Calculated properties

| Crystal | Symmetry | Case | Method | Remark | Isotropic hyperfine interaction with the ²⁹Si nucleus [MHz] | ²⁹Si anisotropic hyperfine parameter b (with A∥ = a + 2b) [MHz] |
|---|---|---|---|---|---|---|
| beta-Si3N4 | P63/m | B on Si's site next to P on Si's site, charge +1, spin 1/2, about C1 symmetry, nucleus: Si with 4 N at 1.72 to 1.82 Å, 1.82 Å from the atom with the most spin | PBEsol on HSE06 geometries | the isotropic part lacks core polarization | 18.3 | 0.21 |
| Si | - | Au-C pair (Au_Si–C_i), charge -2, spin 1/2, about Cs symmetry, nucleus: Si with 4 Si at 2.33 to 2.37 Å, 3.29 Å from the atom with the most spin, mean of 2 alike | DD-PBE0 on HSE06 geometries | another electronic state than HSE06's; the isotropic part lacks core polarization | -49.0 | -2.73 |
| 4H-SiC | - | P-vacancy pair (PSi–VSi), 4H polytype, charge -2, spin 1/2, on the hexagonal site of Si and the quasi-cubic site of Si, about C1 symmetry, nucleus: Si with 4 C at 1.83 to 1.90 Å, 1.83 Å from the atom with the most spin | PBEsol on HSE06 geometries | the isotropic part lacks core polarization | 21.6 | 0.37 |
| quartz (SiO2) | P3221 | Al-F pair (Al_Si–F_i), charge -1, spin 1/2, about C1 symmetry, nucleus: Si with 4 O at 1.63 to 1.70 Å and 1 F at 1.75 Å, 1.7 Å from the atom with the most spin | DD-PBE0 on HSE06 geometries | the isotropic part lacks core polarization | 33.2 | -1.29 |